With r2SCAN, we obtain for polar Pca2₁ ZrO$_2$ containing Sc on 12.5% of cation sites together with compensating O-site vacancies on 3.12% of O sites ((001) film with ε$_{xx}$ = ε$_{yy}$ = +2% in the film plane, one quasirandom Zr$_{28}$Sc$_4$O$_{62}$ supercell, monodomain, index 1 for the long axis, index 3 for the polarization direction relative to fluorite) (remark: not checked against measurements; the polar phase is strongly distorted) a piezoelectric constant e33 of -1.48 C/m², a piezoelectric constant e31 of -2.32 C/m², a piezoelectric constant e32 of -1.82 C/m², a piezoelectric constant e15 of -0.33 C/m² and a piezoelectric constant e24 of 0.46 C/m².
With r2SCAN, we obtain for the Co-B pair (Co on Cu's site and interstitial B) in Cu (Fm-3m) (108-site supercell) (remark: not checked against measurements; the lone B has another site of nearly the same energy; the functionals find different magnetic states; a lower filling of the d orbitals may be missing; only an order of magnitude, with no vibrational entropy) a log10 of the equilibrium pairing constant (the pairs' concentration over the product of the lone atoms', all per host atom, in dilute solution at 100 °C) of 6.0 and a log10 of the equilibrium pairing constant (the pairs' concentration over the product of the lone atoms', all per host atom, in dilute solution at 400 °C) of 3.7.
With r2SCAN, we obtain for a recoiling Al atom in AlN (P63mc) (wurtzite structure, bonded to 4 N, 192-atom cell at 0 K, kicked along [-0.52 1 -0.48 0.13], 41° from pointing at a bonded neighbour, on a line that passes 0.4 Å from the Al atom 3.1 Å ahead, one trajectory after a recoil of 61.6 eV) (remark: not checked against measurements) a potential energy over the perfect crystal's (at the trajectory's highest frame) of 47.26 eV.
With BEEF-vdW on rev-vdW-DF2 geometries, we obtain for an ordered monolayer of the aminosilane C15H36N2Si (O-H* + R-SiMe2(NMe2) → O-SiMe2R* + HNMe2, R = 11-aminoundecyl) on (0001) face of α-quartz (SiO$_2$) carrying 9.7 geminal silanol groups per square nanometre (remark: this kind of calculation missed its lab check) a packing density with the lowest energy per molecule (out of 1.95, 2.44 and 3.25) of 1.95 molecules/nm².
Calculations on the Si–W complex (Si$_{Hf}$–W$_{Hf}$) in ZrHfO$_4$ (Pc, #7) (polar orthorhombic phase, Hf and Zr in alternate (001) planes, charge +1, spin 1/2, about C1 symmetry, nucleus: O with 1 W at 2.04 Å, 2 Zr at 2.17 to 2.26 Å and 1 Hf at 2.30 Å, 2.04 Å from the atom with the most spin) with r2SCAN on HSE06 geometries yield a quadrupole coupling eQVzz/h of ¹⁷O of -1.87 MHz and a net spin on the atom (in its Voronoi cell) of 0.043 electrons.
With r2SCAN molecular dynamics, we obtain for the recoil ejection of Mo from the surface of initially bare Mo(110), then modified (added F: 3.6 per nm²) (kick along the outward normal to the Mo atom, which has 10 Mo-Mo and 1 Mo-F bonds to the surface and lies 1.43 Å below the highest atom, 0.84 nm² cell at 0 K, one trajectory after a recoil of 8.331 eV) a gain in potential energy (at 14.27 fs) of 1.14 eV, a gain in potential energy (at 26.73 fs) of 2.29 eV, a gain in potential energy (at 43.61 fs) of 3.38 eV, a gain in potential energy (at 62.63 fs) of 4.69 eV, a gain in potential energy (at 82.24 fs) of 5.41 eV and a gain in potential energy (at 108.39 fs) of 6.45 eV.
With r2SCAN with half a core hole, we obtain for an O atom (neighbours Ga at 1.85 Å (which has 4 O), In at 2.06 Å (4 O), Zn at 2.06 Å (4 O); 3.37 Å from the defect) at an O vacancy (charge +2; the missing O was bonded to 1 In, 1 Ga and 1 Zn; nearest metals Ga at 2.0 Å, Zn at 2.3 Å, In at 2.8 Å, Ga at 3.1 Å and Zn at 3.1 Å) in amorphous oxide with a metal composition of In:Ga:Zn = 1:4:1 (remark: such values missed their lab check; a learned potential made the glass; includes a lasting rearrangement of the glass) a shift of the onset of the O K-edge absorption (relative to the same atom without the defect) of -0.03 eV and a shift of the centroid of the O K-edge absorption (relative to the same atom without the defect) of -0.35 eV.
With r2SCAN, we obtain for Y at the Cu(111)/β-Si$_3$N$_4$(0001) coincidence interface (Γ = 1/0.50 atoms/nm², 9:1 interface supercell, twisted by 0°, Si$_3$N$_4$ lattice strained -0.3% and -0.3%) (remark: not checked against measurements; an idealized interface, with no sites tried inside the Si3N4) a segregation energy from a substitutional site in bulk Cu (negative if bound) (most stable site) of -2.43 eV.
Calculations on a Sc atom occupying an Y lattice site (Sc$_{Y}$) in cubic Y$_2$O$_3$ (charge +1, spin 1/2, on the Y site with 6 O at a mean 2.28 Å, about C1 symmetry, nucleus: O with 4 Y at 2.23 to 2.34 Å, 3.06 Å from the atom with the most spin) with DD-PBE0 on HSE06 geometries yield an isotropic ¹⁷O hyperfine coupling a of -2.04 MHz, an axial ¹⁷O hyperfine coupling b (A∥ = a + 2b) of -3.40 MHz, a quadrupole coupling eQVzz/h of ¹⁷O of 0.76 MHz and a net spin on the atom (in its Voronoi cell) of 0.017 electrons.
With HISS, we obtain for oxygen vacancy with incorporated nitrogen near the interface between amorphous HfO$_2$ and the amorphous SiO$_2$ beneath it (d$_{int}$ = 5.5 Å (in a-HfO$_2$, from interface #1)) (remark: one site in one model; a lower structure may be missing; includes a wider rearrangement of the stack; not checked against measurements) a binding energy (positive if bound) relative to a free N atom (charge +2 before and after) of 1.86 eV.
Calculations on a Rh atom occupying a Ge lattice site (Rh$_{Ge}$) in argutite (GeO$_2$) (charge 0, spin 1/2, about D2h symmetry, nucleus: Ge with 6 O at 1.86 to 1.91 Å, 3.45 Å from the atom with the most spin, mean of 4 alike) with PBEsol on HSE06 geometries (remark: the isotropic part lacks core polarization) yield an isotropic ⁷³Ge hyperfine coupling a of 2.09 MHz and an axial ⁷³Ge hyperfine coupling b (A∥ = a + 2b) of -0.01 MHz.
Calculations on the aqueous cleavage of the Ge-Ge bond of GeH3-GeH3 (a cluster model of germanium) by acid hydrolysis with H3O⁺ (3 further explicit waters, etchant at 1 mol/L, direct path with no adduct) with ωB97M-V/C-PCM//B3LYP-D4 (remark: this method missed its lab check; ωB97M-V's barriers for Ge and SiGe are far above those from measured etch rates) yield a Gibbs energy barrier at 25 °C (largest rise from the reactants or any minimum reached first) of 200.8 kJ/mol and a log10 of the Eyring rate per bond in s⁻¹ (25 °C, 1 mol/L of etchant) of -22.4.
Calculations on the recoil ejection of ZnCl from the surface of amorphous InGaZnO$_4$ slab, bare before 7.7 HCl per nm² were added (collective outward-normal kick to ZnCl including bridging ligands, 1 Zn-O, 2 Zn-Cl and 1 Cl-Zn surface bonds, Zn 0.91 Å below the highest atom, 1.16 nm² cell, 0 K) with RPBE on r2SCAN geometries (remark: not checked against measurements; a learned potential made the glass) yield a frozen-atom removal energy (to take neutral ZnCl far away with every atom frozen) of 5.51 eV.
With r2SCAN, we obtain for an O atom (bonded to 3 In and 1 Zn at 1.93 to 2.31 Å) in amorphous In-Zn oxide (In:Zn = 2:1) (defect-free, quenched sample 8) (remark: such values missed their lab check; a learned potential made the glass) a quadrupole coupling C_Q of ¹⁷O of -1.58 MHz and a field-gradient asymmetry η of 0.52.
Calculations on 2H-WSe2 (P63/mmc) with Tc on 4.17% of the W sites (6.7×10²⁰ cm⁻³) (bulk layered crystal, periodic array of neutral dopants, at the undoped r2SCAN+rVV10 lattice, site symmetry mm2, no spin-orbit coupling) with r2SCAN on r2SCAN+rVV10 geometries (remark: not checked against measurements; another form is close in energy, and other methods may prefer it) yield a mean energy of the majority-spin Tc d level in the conduction band (above the valence band edge) of 1.67 eV, a bottom of the majority-spin Tc d level in the conduction band (above the valence band edge) of 1.28 eV, a top of the majority-spin Tc d level in the conduction band (above the valence band edge) of 2.20 eV, a filling of the majority-spin Tc d level in the conduction band of 0.0 % and a share on Tc of the majority-spin Tc d level in the conduction band of 32 %.
Calculations on the Hf–In complex (Hf$_{Ga}$–In$_{Ga}$) in monoclinic Ga$_2$O$_3$ (charge state +1, at the Ga site coordinated by 6 O at 1.94–2.07 Å) with r2SCAN yield a Bader charge of O (mean over 2 atoms 1.4 Å from the defect's centre) of -1.33 e, a Bader charge of O (mean over 2 atoms 2.5 Å from the defect's centre) of -1.29 e, a Bader charge of O (mean over 2 atoms 2.6 Å from the defect's centre) of -1.31 e, a Bader charge of Ga (one atom 2.7 Å from the defect's centre) of 2.00 e, a Bader charge of Ga (one atom 2.8 Å from the defect's centre) of 2.00 e and a Bader charge of O (mean over 2 atoms 3.3 Å from the defect's centre) of -1.31 e.
Calculations on the ligand transfer F* + SiBr(CH3)3 → Br* + SiF(CH3)3, which hands Br to a top Li atom (originally bonded to 5 F) on LiF(100) facet (1.18 nm² surface cell) with r2SCAN+rVV10 (remark: not checked against measurements) yield an adsorption energy before reaction (negative if bound) of -0.33 eV, a reaction energy (from the separated reactants to the adsorbed products, before desorption) of 0.27 eV and a reaction energy (from the separated reactants to the separated products, in the surface's lowest form found) of -0.10 eV.
With r2SCAN, we obtain for a Zr atom occupying a Ga lattice site (Zr$_{Ga}$) in GaP (most favourable atomic arrangement for each defect charge) (remark: not checked against measurements) a relaxation volume (charge +1, Fermi level at the valence band top) of 14.3 Å³, a relaxation volume (charge +1, Fermi level at the conduction band bottom) of 11.2 Å³, a slope of the formation energy with tensile biaxial strain in the (001) plane (charge +1, Fermi level at the valence band top) of -90 meV/% and a slope of the formation energy with tensile strain under uniaxial stress along [110] (charge +1, Fermi level at the valence band top) of -44 meV/%.
Calculations on the H-transfer step from adsorbed CH$_2$CHCHCH to the Ir(100) surface, CH$_2$CHCHCH* → CH$_2$CHCCH* + H* with RPBE//rev-vdW-DF2 yield an activation barrier from the adsorbed reactant of 0.43 eV.
Calculations on the gas-phase reaction of ScBr$_3$ with CH$_3$C(O)OH to form Sc(CH$_3$C(O)O)Br$_2$ by proton transfer and HBr elimination with r2SCAN-D4//ωB97X-D3(BJ) (remark: the same calculation in ωB97M-V missed its lab check on activation energies; the saddle lies below the separated products) yield an activation enthalpy at 298 K (from separated reactants, singlet path) of -87.1 kJ/mol.
Calculations on Ga_Hf near the a-HfO$_2$/a-InGaZn$_4$O$_7$ interface (2.1 Å into the amorphous HfO2 from interface 2, at a site bonded to 8 O, Fermi level at the VBM of amorphous InGaZn4O7, against α-Ga and hcp Hf) with HISS (remark: one site in one model; a hybrid's energy for a metal is a doubtful reference; not checked against measurements) yield a formation energy (charge +2) of 3.22 eV, a formation energy (charge +1) of 4.79 eV, a formation energy (charge 0) of 7.79 eV and a formation energy (charge -1) of 9.47 eV.
With r2SCAN, we obtain for Si substituting for Co at the coincidence interface of B20 CoSi(001) with TiN(001) (1 antisite/0.77 nm², 4:9 surface-cell match, twist angle 0°, strain in TiN of -2.4% and -2.4%) (remark: not checked against measurements; an idealized interface, with no sites tried inside the TiN; r2SCAN probably overstates its magnetism; the host has moments that may be an artifact; the interface was relaxed in a higher electronic state) a free-surface segregation energy from a substitutional site in bulk CoSi (negative if bound) (antisite atom on the CoSi fracture surface) of -2.05 eV.
With r2SCAN, we obtain for an O atom (bonded to 2 In and 2 Ga; to 1 In and 2 Ga without the defect; 3.63 Å from the defect) at interstitial H (charge -1; as a hydroxyl; nearest metals In at 2.3 Å, Ga at 2.5 Å, Ga at 2.6 Å, Ga at 2.7 Å and Zn at 3.0 Å) in amorphous oxide with a metal composition of In:Ga:Zn = 2:3:1 (remark: not checked against measurements; a learned potential made the glass; metals trap two of the electrons, and in HSE06 such forms are almost never as stable as charge +1; includes a lasting rearrangement of the glass; without the cell's charged background, about 0.2 eV higher per unit of positive charge; with the core hole its sign may differ) an initial-state O 1s binding-energy shift (relative to its element's mean in the defect-free film) of -0.03 eV and an initial-state O 1s binding-energy shift (relative to the same atom without the defect) of 0.03 eV.
Calculations on an extra Cd atom in porous organosilicate glass (SiCOH) with two methyl groups to three Si (mean over cells' lowest sites) with r2SCAN (remark: not checked against measurements; the glass is a bond-switching model) yield a transition level above valence band (+2/+1) of 1.51 eV and a transition level above valence band (+1/0) of 1.97 eV.